formula; system; method; remark; solute segregation energy to the lowest-energy site from a substitutional site in bulk Ru (negative if bound) [eV]
Sn at the Σ7 (0001) twist GB in hcp Ru; areal solute density 1/1.33 nm⁻²; r2SCAN meta-GGA; this method missed its lab check; -0.76